DFT results

HSE06, on the structure from r2SCAN gives MgCdZn$_2$P$_4$ in P2$_1$, No. 4 an electronic permittivity in HSE06 of 11.41. r2SCAN+U predicts that NiTeO3 in R-3 has a volume of 15.2 Å³ per atom. r2SCAN+rVV10 predicts that the (100) surface of TiWO4 in P21/c has a work function of 4.28 eV. HSE06 predicts that MgAl4SiP6 in P21 has a theoretical band gap of 2.41 eV. r²SCAN predicts that rhombohedral Zn$_2$GeO$_4$ (temperature: 300) has a lattice thermal conductivity along c at 300 K by the Boltzmann equation in r2SCAN of 6.96 W/(m K). r²SCAN gives KLu$_2$CuO$_4$ in P$\bar{3}$m1, No. 164 a shear modulus of 46 GPa and a Young's modulus of 121 GPa. HSE06, with r2SCAN's spin-orbit correction gives RbNbS$_2$ in P$\bar{6}$m2, No. 187 (wavelength: 850, thickness: 1500, diameter: 20, bias: 2, gap: HSE06, bands: hse06) a theoretical band gap in the photodiode of 0.99 eV. r²SCAN gives the (201) surface of SrSnTe2 in C2/m a surface energy of 0.30 J/m². r²SCAN predicts that Al$_2$CrO$_6$ in P4$_2$/mnm, No. 136 has a formation energy of -2.42 eV per atom. r²SCAN gives BeGeN$_2$ in P$\bar{4}$m2, No. 115 (temperature: 300) a lattice thermal conductivity in its best direction at 300 K by the Boltzmann equation in r2SCAN of 140.58 W/(m K), a mean lattice thermal conductivity with one isotope of each element at 300 K by the Boltzmann equation in r2SCAN of 160.61 W/(m K), a share of the heat-carrying phonons' scattering that is by four-phonon collisions at 300 K by the Boltzmann equation in r2SCAN of 1.6 %, a free path beyond which half of the heat is carried at 300 K by the Boltzmann equation in r2SCAN of 140.7 nm, a lattice thermal conductivity along a at 300 K by the Boltzmann equation in r2SCAN of 140.58 W/(m K) and a lattice thermal conductivity along b at 300 K by the Boltzmann equation in r2SCAN of 140.58 W/(m K). r2SCAN+rVV10 predicts that zinc-blende CdTe (temperature: 300) has a lattice thermal conductivity along c at 300 K by the Boltzmann equation in r2SCAN of 5.58 W/(m K). Experiment gives it a thermal conductivity of 0.06 W/(cm K) (298 K, approximate value). HSE06 gives Cu$_6$HgTi$_2$Se$_8$ in P$\bar{4}$m2, No. 115 a volume of 22.7 Å³ per atom. r²SCAN gives ordered Hf$_2$Te$_{0.5}$S$_{0.5}$ in P6$_3$/mmc, No. 194 a logarithmic mean energy of the phonons that couple in r2SCAN of 11.7 meV and a product of λ and the phonons' mean square energy of 44 meV². HSE06 predicts that Lu5AlTeO12 in C2 has a net magnetic moment of 0.00 μB per atom. PBEsol gives Mo3N2 in R-3m a density of 9.53 g/cm³, an energy above competing phases of 6 meV/atom and a states at Fermi level of 0.53 per eV per atom. a learned potential, quasi-harmonic to first order, on a structure that the potential relaxed and DFT didn't predicts that NaNd4Ga6Al6 in Im-3m has a mean linear thermal expansion at 300 K by a learned potential of 15.8 10⁻⁶/K, a mean linear thermal expansion from 300 to 1000 K by a learned potential of 16.4 10⁻⁶/K, a mean Grüneisen parameter at 300 K by a learned potential of 1.60, a thermal pressure coefficient at 300 K by a learned potential of 3.05 MPa/K, a thermal expansion along a at 300 K by a learned potential of 15.8 10⁻⁶/K and a thermal expansion along b at 300 K by a learned potential of 15.8 10⁻⁶/K. PBEsol gives Nb$_3$Tc$_4$Ga$_2$ in I4/mmm, No. 139 a bulk modulus of 231 GPa. r2SCAN+rVV10 gives the (101) surface of CuS2 in Pnnm a work function of 5.31 eV. r²SCAN predicts that the (20-21) surface of BaMg3Ag2 in P6/mmm has a surface energy of 0.70 J/m². LDA predicts that GaV$_4$N$_3$ in P6$_3$/mmc, No. 194 has a shear modulus of 169 GPa and a Young's modulus of 424 GPa. r2SCAN+rVV10 predicts that CsInSb$_2$As$_2$ in C2, No. 5 has a formation energy of -0.35 eV per atom. AMSET without the carriers' screening of phonons (r2SCAN's bands fitted to HSE06's, with spin-orbit coupling) predicts that Na$_5$SrNbP$_4$ in Cmc2$_1$, No. 36 (temperature: 900, bands: hse06, carriers: holes, doping: 19) has a mobility of holes at 900 K by AMSET of 0.0 cm²/(V s), a mobility of holes at 900 K by AMSET along the second-best axis of 0.0 cm²/(V s), a share of polar phonons in the pure crystal's scattering of holes at 900 K of 90 %, a rate at which polar phonons scatter holes in the pure crystal at 900 K of 799.7 per ps, a mobility with 10¹⁹ holes per cm³ at 900 K by AMSET of 0.0 cm²/(V s) and a conductivity with 10¹⁹ holes per cm³ at 900 K by AMSET of 0.00 S/cm. r2SCAN+U predicts that TiOTe in P2$_1$3, No. 198 has a shear modulus of 37 GPa and a Young's modulus of 101 GPa. r2SCAN, quasi-harmonic to first order gives CaThTa$_2$O$_8$ in C2, No. 5 a mean linear thermal expansion at 300 K by r2SCAN of 9.2 10⁻⁶/K, a mean Grüneisen parameter at 300 K by r2SCAN of 1.54, a thermal pressure coefficient at 300 K by r2SCAN of 3.76 MPa/K, a thermal expansion along a at 300 K by r2SCAN of 2.7 10⁻⁶/K, a thermal expansion along b at 300 K by r2SCAN of 12.5 10⁻⁶/K and a thermal expansion along c at 300 K by r2SCAN of 10.4 10⁻⁶/K.